With DFT (PBE), we obtain for a neutral H interstitial in Sn3Ge3N8 (space group P-6) (28-atom cell) a maximum host-atom displacement of 0.022 angstrom.

With DFT (PBE), we obtain for the (1 0 0) facet of LaCu2Ge2 (space group I4/mmm) (8.5 Å thick layer) a DOS near EF (about ±0.2 eV) of 0.521 states/eV per atom.

With r2SCAN meta-GGA, we obtain for the (1 0 0) facet of ordered Zr0.5Ti0.5O2 (space group Pmma) (5.8 Å thick layer) an ionization potential (IP) of 6.70 eV.

With DFT (PBE), we obtain for the (1 1 0) facet of Ni3Zn2Ga (space group P4/mmm) (7.9 Å thick layer) a mean nearest-neighbour (NN) spacing of 2.453 angstrom, a film thickness t from the outermost nuclear positions of 6.559 angstrom and a smallest interatomic separation of 2.370 angstrom.

Calculations on Sn substituting for Sb (site 2 of 2) in a sheet of Sb4S3Te3 (1 in 8) with optB88-vdW (remark: doubtful) yield a ΔE_sub of -0.10 eV.

Calculations on a two-dimensional crystal of SnBiSbTe4 (space group R3m) (layer number N = 1) with rev-vdW-DF2 (remark: doubtful) yield an ionization potential (IP) of 5.15 eV.

Calculations on P incorporated on the Sb sublattice in ordered AlSb0.25As0.75 (space group P-43m) (1/4 substitution) with r2SCAN meta-GGA yield a ΔE_sub of -1.23 eV.

With DFT (PBE), we obtain for Al4In2As5P (space group Cm) a ΔHf of -0.41 eV atom⁻¹.